Compound  Symmetry  Case  Functional  Result
tetragonal NaEuCu2F8  No. 97  -  r2SCAN  E_form -2.8 eV/atom
Nb2Ir2GaSb  I-42d  at 600 K  r2SCAN  third-order force as a percentage of the second-order force for classical thermal displacements 17; 4ph percentage of the scattering rate of heat-carrying modes 7; off-diagonal contribution to lattice thermal conductivity in percent 4